Crystal; Functional; Remark; E_segr vs the solute in its ground-state site in bulk Ru (<0 = bound) [eV]
diffusion of Si along the (10-13)[1-210] symmetric tilt GB in hcp Ru; r²SCAN; this method missed its lab check; -0.70